Q: What does HISS give for an Al dopant on a Fe site (Al_Fe) (site 6 of 6) in Fe11Co (space group P-6m2) (9.09% Al-doped)?
A: The density of electronic states g(E) within roughly 0.4 eV on either side of the Fermi level is 0.400 states/eV per atom, the DOS spin polarization near EF is -45.06 %, the net spin magnetization integrated over the cell is 32.74 μ_B and the highest spin moment of any atom is 3.251 μ_B.